Calculated properties

amorphous indium gallium oxide with an atomic In:Ga ratio of 1:5, Ga atom (bonded to 4 O at 1.80 to 1.86 Å), defect-free, melt-quenched sample 4 by HSE06 on r²SCAN geometries (remark: such values missed their lab check; a learned potential made the glass) -> gallium-71 quadrupolar coupling C_Q -21.1 MHz
a shorted capacitor of tetragonal (P4mm) BaTiO3 (001) on SrO-ended SrRuO3(001) and under SrO-ended SrVO3(001), 17 cation planes thick, ending in TiO2, cubic perovskite SrRuO3 and cubic perovskite SrVO3 strained to fit the film, abrupt single-domain model, polarized away from the top interface by r²SCAN+rVV10 (remark: not checked against measurements; a band edge is near the Fermi level in r2SCAN+rVV10, so carriers may spill into the film) -> zero-field polarization Pz of the local structure in the middle of the film 30.0 μC cm⁻²
oxygen-vacancy–fluorine complex near the interface of Al2SiO5-capped GaN(0001), amorphous Al2SiO5 on GaN(000-1) (N face), interface no. 2, 1.1 Å from the interface into the Al2SiO5 by r²SCAN (remark: one site in one model; a lower structure may be missing; not checked against measurements) -> binding energy (BE) relative to gas-phase atomic F (EF − E_VBM = 0 in GaN, positive means bound) 4.44 eV, F removal energy referenced to the free atom at EF = (Ec + Ev)/2 of GaN (positive if bound) 5.62 eV
MFM capacitor at 0 V (ferroelectric: tetragonal P4mm PbZr0.5Ti0.5O3 (001), both electrodes: V (001)), 17 cation planes thick, ending in (Zr,Ti)O2, ordered alloy, bcc V strained to fit the film, abrupt single-domain model by spin-polarized r²SCAN+rVV10 on geometries relaxed without spin (remark: the same calculation in r2SCAN+rVV10 missed its lab check; the electrode is strained by up to 5.3%; carriers spilled into the film in r2SCAN+rVV10, so barriers and fields reflect a pinned band edge, not the interface; electrons in the film probably pin an interface's barrier; includes any change in the interface's bonding) -> Φn(P away from electrode) − Φn(P toward electrode) 0.27 eV